First-principles data

## SrPb2C3O9 (C2)
HSE06 results
remark: doubtful: the cell and its end members may not have kept one structure
energy relative to the composition-weighted average of PbCO3 and SrCO3 in their R32 forms: -1.083 meV/atom